Computed values

With r²SCAN, we obtain for the (101) surface plane of tetragonal Cu$_{3}$Ba$_{2}$YO$_{6}$ in P4/mmm (film 3.7 angstroms in thickness) a DOS near E$_{F}$ (about ±0.2 eV) of 0.945 states/eV per atom.